With HSE06+D3(BJ), we obtain for V_O near the a-Al$_{2}$O$_{3}$/1L-WSe$_{2}$ interface (5.8 Å into the amorphous Al2O3 from interface 1, at a site bonded to 4 Al) (remark: one site in one model; shallow levels aren't counted; a lower structure may be missing) a stable charge across the gap of monolayer WSe2 of 2 e.

Calculations on V_N+F near the h-BN/1L-WSe$_{2}$ interface (1.9 Å into the h-BN from interface 1) with r2SCAN+rVV10 (remark: one site in one model; shallow levels aren't counted; includes a wider rearrangement of the stack; its depth differs with its charge) yield a stable charge across the gap of monolayer WSe2 of 0.00 e.